Calculated properties

* RbPbTlBr₆ (P312, #149), +1.5% biaxial strain in the (11-20) plane, other dimensions held: PBEsol relative permittivity εr (electronic contribution, averaged over directions) 3.625, polarization-averaged long-wavelength refractive index 1.904
* In₄PAs₂Sb (R3m, #160): GFN1-xTB (tight binding) (remark: without LO-TO splitting) highest-frequency Γ mode without LO–TO splitting 327 cm-1